DFT results

PtAgBi6 [R-3], (11-20) surface, 7.0 Å film
functional: DFT-PBEsol
mean nearest-neighbour distance: 2.831 Å
slab thickness d between the centres of the outermost atoms: 6.295 Å
min. internuclear distance: 2.739 Å

ZnAl2O4 spinel, Pt_Zn, substitution level 1/4
functional: DFT-r2SCAN
remark: doubtful: two programs disagree under PBEsol
largest on-site spin moment: 1.155 μ_B

orthorhombic Sn2Si2CGe3 [Cmm2], P_C (next to 4 Sn), with 25% phosphorus
functional: DFT-HSE06
near-Fermi-level density of states (DOS, window half-width ≈ 0.4 eV): 0.089 states/eV per atom

tetragonal GaAs [P42/mnm], Ge_As, substitution level 1/16
functional: DFT-HSE06
remark: doubtful: it includes the strain energy of another functional's geometry
energy of substitution: 1.76 eV

tetragonal Fe2Pt9Au [P4/mmm], Al_Pt (site 3 of 4), substitution level 1/36
functional: DFT-PBEsol
near-Fermi-level density of states (DOS, window half-width ≈ 0.4 eV): 0.914 states/eV per atom
spin polarization near the Fermi level: -24.42 %
total magnetic moment per cell: 34.33 μ_B
largest on-site spin moment: 3.261 μ_B

monoclinic In2Se3S2 [Cm]
functional: r²SCAN+D3(BJ)
average nearest-neighbor distance around Se (CN = 3): 2.595 Å
average nearest-neighbor distance around S (CN = 3): 2.568 Å

epsilon-Cu3Sn [Pmmn], (001) surface, 14.3 Å film
functional: DFT-r2SCAN
mean nearest-neighbour distance: 2.592 Å
slab thickness d between the centres of the outermost atoms: 13.10 Å
min. internuclear distance: 2.478 Å

Li2ZnSiS4 [I-4], (100) surface, 5.5 Å film
functional: r²SCAN+D4
electron affinity: 2.75 eV

cubic Cs2TaI6 [Fm-3m], (111) slab, 13.1-Å-thick slab
functional: optPBE-vdW
vacuum work function: 3.99 eV

tetragonal MgPt2Al [I4/mmm], In_Mg, substitution level 1/8
functional: DFT-HSE06
energy of substitution: 1.46 eV

SrZrPdTe3 [P21/m], (010) surface, 4.1 Å film
functional: DFT-r2SCAN
ionization potential (IP): 4.87 eV

monoclinic CoPdB2 [P21/c]
functional: HISS
near-Fermi-level density of states (DOS, window half-width ≈ 0.4 eV): 0.297 states/eV per atom

cubic Mn2As [F-43m]
functional: DFT-PBEsol
remark: doubtful
near-Fermi-level density of states (DOS, window half-width ≈ 0.2 eV): 0.577 states/eV per atom
avg. Fermi velocity vF: 2.729 10⁵ m/s
spin polarization near the Fermi level: 99.14 %
largest on-site spin moment: 2.154 μ_B
experiment: Mn2As (phase not stated): ordered moment 3.5 μB (for Mn, site II, neutron diffraction)

tetragonal Cr3Mn4 [I4/mmm], (101) slab, 8.2-Å-thick slab
functional: MEAM (force field)
γ_surf: 1.97 J m⁻²

Bi2Sb4Se3Te6 [P1], As substituting for Se (next to 1 Bi and 5 Sb), 1 in 6
functional: optB88-vdW
remark: doubtful: it includes the strain energy of another functional's geometry
energy of substitution: 1.16 eV

rhombohedral Pb3SnS3Se [R3m], Pb_Se×, supercell size: 32 atoms
functional: vdW-DF-cx
remark: doubtful: the moment doesn't fit the electron count, so bands are partly filled on this k-mesh
total magnetic moment per cell: 1.068 μ_B
largest on-site spin moment: 0.322 μ_B

rhombohedral Ni2CuAl4 [R-3m]
functional: DFT-r2SCAN
formation energy: -0.49 eV per atom

tetragonal ScNbGe [P4/nmm], (001) slab, 22.1-Å-thick slab
functional: DFT-r2SCAN
mean nearest-neighbour distance: 2.795 Å
slab thickness d between the centres of the outermost atoms: 19.78 Å
min. internuclear distance: 2.774 Å

orthorhombic Zr3WN6 [Cmc21]
functional: SCAN+rVV10
remark: doubtful: it includes the strain energy of another functional's geometry
formation energy: -1.50 eV per atom

rhombohedral CaPd2NiGa4 [R-3m], (10-10) slab, 4.8-Å-thick slab
functional: HISS
calculated band gap: 0.00 eV

α-V2O5 [Pmmn], (100) surface, 3.5 Å film
functional: DFT (LDA)
ionization potential (IP): 7.99 eV

monoclinic AlVO4 [C2/m], Sn_V, substitution level 1/6
functional: DFT-PBEsol
energy of substitution: 5.31 eV

hexagonal Zr3RhNi2Ga3 [P-62m]
functional: DFT-HSE06
calculated band gap: 0.00 eV

monoclinic Sn2GeC [C2/m]
functional: DFT-r2SCAN
remark: doubtful: the cell and its end members may not have kept one structure
E_mix (ref. SnGe and SnC, both C2/m): 135.5 meV per atom